DFT results

According to RPBE ΔSCF on r2SCAN+rVV10 geometries, a surface Rh atom (bonded to 9 Rh, and to 2 C of the adsorbate; 0.2 Å above the adsorbate-free surface's top heavy atom; one of 2 alike) beside the adsorbed product of the step RuCp2 → Ru(C5H5)* + C5H5* on clean (111) surface of rhodium (coverage 1.01 per nm²) (remark: its lab check passed, but had no case like this; the product may have lower forms) has a core-level Rh 3d5/2 binding energy (from the Fermi level, calibrated to one measured line) of 307.19 eV and a core-level Rh 3d5/2 binding-energy shift (relative to the substrate's own line) of -0.03 eV.